DFT results

r²SCAN+rVV10 predicts that the (111) surface plane of HgPtSe in F-43m has a γ_surf of 0.23 J m-2.

r²SCAN's bands fitted to HSE06's (with spin-orbit coupling) gives As8HgMg in P2_1 (temperature: 600, bands: hse06, carriers: electrons, doping: 19) a HSE06+SOC band gap of the bands used of 0.69 eV.

DFT-PBEsol predicts that N3Sc4 in R-3m has an electron-phonon resistivity at 300 K of 17.8 uOhm cm.

r²SCAN+rVV10 gives S3Si2Te in P2_1/c a density of 2.91 g/cc, a decomposition energy ΔE_d (compound minus competing phases) of 43 meV atom⁻¹ and an E_coh of 4.10 eV/atom.

r²SCAN+rVV10 predicts that r-BS in R-3m has a ΔH_f of -0.49 eV/atom.

r²SCAN's bands fitted to HSE06's (with spin-orbit coupling) predicts that In2Te4S in P-1 (temperature: 300, bands: hse06, carriers: electrons, doping: 19) has a HSE06+SOC band gap of the bands used of 1.18 eV.

r²SCAN+rVV10 with the gap of HSE06, with independent particles gives Cd2GeTe2Se in R3m a maximum principal index of refraction at λ = 1550 nm of 3.51.

DFT-HSE06 gives KTaTe2 in P6_3/mmc a calculated min. direct gap of 1.04 eV.